Calculated properties

cleavage of the Si–O bond by aqueous F⁻ in the Si(OH)F2-OSiH3 cluster model of SiO2, microsolvated by 3 extra waters, 1 mol/L etchant, associative route by ωB97M-V/SMD//B3LYP-D4 (remark: this method missed its lab check) => reactant-complex free energy at 25 °C, referenced to the free reactants 11.1 kJ/mol, free-energy difference at 25 °C (first intermediate, an adduct, minus separated reactants) -15.6 kJ/mol, ΔG of TS2 vs. separated reactants (Si–O formation, 25 °C) 11.7 kJ/mol, ΔG(IM2) relative to isolated reactants (adduct, T = 25 °C) 11.4 kJ/mol, TS3 Gibbs energy vs. free reactants (2 H transfers, 25 °C) 53.4 kJ/mol, Gibbs free energy of the third intermediate (adduct) relative to the separated reactants at 25 °C 32.1 kJ/mol
Sn4Li5Na (#160), r2SCAN-relaxed structure by r2SCAN + spin-orbit coupling + Boltzmann transport with a constant relaxation time (remark: the same calculation in r2SCAN missed its lab check on Hall coefficients for a constant mean free path) => ordinary low-field Hall coefficient R_H for B ∥ a at 295 K (negative for electrons) -12.8 ×10⁻¹⁰ m³/C, weak-field ordinary Hall constant at 295 K for a c-axis field (positive if hole-like) -8.39 ×10⁻¹⁰ m³/C, ordinary Hall effect (OHE) coefficient averaged over orientations at 295 K (weak field, negative for electrons) -11.3 ×10⁻¹⁰ m³/C
gas-phase reaction SiHCl3 + H2O → SiCl3(OH) + H2 by PBE0-D3(BJ) => heat of reaction at 298 K (ΔH, negative if exothermic) -86.8 kJ/mol, molar reaction entropy Δ_rS_m at 298 K and 1 bar -21 J/(mol K)
the aqueous cleavage of the Si-N bond of Si(NH2)2(OH)-NHSiH3 (a cluster model of silicon nitride) by two HF, 3 further explicit waters, etchant at 1 mol/L, its parts already together, associative path by ωB97M-V/SMD//B3LYP-D4 (remark: this method missed its lab check) => electronic energy of the pre-reaction complex with respect to the separated reactants -74.1 kJ/mol, electronic energy of transition state 1 (silicon–fluorine bond formation) referenced to the infinitely separated reactants -73.6 kJ/mol, relative electronic energy of the first intermediate (adduct, separated reactants = 0) -123.6 kJ/mol, electronic energy of TS2 (3 H transfers) relative to the separated reactants -102.9 kJ/mol, ΔE_elec of INT2 (adduct) vs. separated reactants -157.1 kJ/mol, relative electronic energy of TS3 (Si–F bond forming, separated reactants = 0) -128.1 kJ/mol